DFT results

Q: What does LAK on r2SCAN geometries give for an O atom (bonded to 2 In and 1 Ga at 1.90 to 2.12 Å) in amorphous InGaZnO4 of low density (4.75 g/cm³) (defect-free, quenched sample 4) (remark: such values missed their lab check; a learned potential made the glass)?
A: The ¹⁷O quadrupole coupling constant (C_Q) is 5.25 MHz.